Crystal; Symmetry; Method; Formation energy per atom [eV per atom]
CaCu4P2; No. 166; r²SCAN; -0.48